First-principles data

a-Hf<sub>33.33</sub>O<sub>66.67</sub>, point defect C<sub>Hf</sub>, arithmetic mean over sites; HSE06 (remark: this method failed its lab check; a learned potential made the glass; the carrier often lies away from the defect); transition level above valence band (+1/0) 1.10 eV; transition level below conduction band (+1/0) 4.52 eV
a-Si<sub>0.4286</sub>N<sub>0.5714</sub>, point defect Cl<sub>N</sub>, arithmetic mean over sites; HSE06 (remark: this method failed its lab check in oxides; a learned potential made the glass); transition level above valence band (+2/+1) 2.09 eV; transition level below conduction band (+2/+1) 2.12 eV; transition level above valence band (+1/0) 1.02 eV; transition level below conduction band (+1/0) 3.19 eV; transition level above valence band (+2/0) 1.55 eV; transition level below conduction band (+2/0) 2.66 eV